Simulation summary

crystal	space group	functional	remark	result
K2BeSi4O10	P21/c	DFT-r2SCAN	-	distance to the next valence band 0.00 eV
Tm2Os3Ga10	P4/mbm	DFT-r2SCAN	4f levels left out	calculated band gap with spin-orbit coupling 0.00 eV
K₂TlCdF₅	Immm	DFT-r2SCAN	-	energy of formation -2.53 eV/atom
CoFeN₂	R3m	DFT-r2SCAN	-	states at the Fermi level 0.52 per eV per atom
NbV₂Se₄	C2/m	DFT-r2SCAN	With all its spins parallel, the crystal lies 76 meV per spin above this order in r2SCAN, which is far more than in the model. So its spins don't follow the model, and none of these values can be relied on	mean spins with what they induce (Nb) 1.53 μB; mean spins with what they induce (V) 2.21 μB
CuAsF6	Fm-3m	DFT-HSE06	-	calculated least direct gap 1.02 eV; calculated band gap with spin-orbit coupling 1.00 eV; calculated least direct gap with spin-orbit coupling 1.00 eV
KLaI₄	P2/m	r2SCAN+rVV10	-	field gradient Vzz (K) 1.23 ×10²¹ V/m²; field gradient's asymmetry (K) 0.39; quadrupole coupling size (K) 1.79 MHz; highest NQR line (K) 0.915 MHz; field gradient Vzz (La) -8.84 ×10²¹ V/m²; field gradient's asymmetry (La) 0.52
BaSrIn₂	Fm-3m	DFT-r2SCAN	-	interband ε2 (3 eV) 4.4; interband ε2 (5 eV) 4.2
Sr2PtGa3Al4	P-4m2	DFT-r2SCAN	-	mean interband ε2 from 800 to 2500 nm 28
Rb₃Cu₂ZnF₉	C2	r2SCAN+U	-	energy of formation -2.53 eV/atom
Co₃Ge	Cmcm	DFT-r2SCAN	-	absorption of a small sphere in water (400 to 700 nm) 16 μm²/μm³; absorption of a small sphere in water (700 to 1350 nm) 5.7 μm²/μm³
BaCeAuSe₂S	Cmcm	r2SCAN+rVV10 shifted to the HSE06 gap	-	refractive index at long wavelengths 2.47; electronic permittivity 6.11; refractive index at 589 nm 2.60; birefringence at long wavelengths 0.055; birefringence at 589 nm 0.068; onset of direct absorption at 1 per μm 2.61 eV
MgFeCrO₄	Imma	r2SCAN+U	-	electron mass (along a) 0.90 m_e; electron mass (along b) 16 m_e; electron mass (along c) 38 m_e
MoSeS	P-3m1	r2SCAN+rVV10	-	field gradient Vzz (Mo) -7.15 ×10²¹ V/m²; field gradient's asymmetry (Mo) 0.00; quadrupole coupling size (Mo) 3.81 MHz; highest NQR line (Mo) 1.14 MHz; field gradient Vzz (Se) -10.9 ×10²¹ V/m²; field gradient's asymmetry (Se) 0.00
Ti₅Sb	P-62m	DFT-r2SCAN	-	net spin moment (with spin-orbit coupling) 0.10 μB per formula unit
KGa₂VO₆	C2/c	DFT-r2SCAN	-	electrons per atom (filled shells, K 3p) 6.0; band centre from the valence band top (filled shells, K 3p) -11.23 eV; electrons per atom (filled shells, Ga 4s) 0.5; band centre from the valence band top (filled shells, Ga 4s) -5.56 eV; electrons per atom (filled shells, Ga 4p) 0.7; band centre from the valence band top (filled shells, Ga 4p) -3.34 eV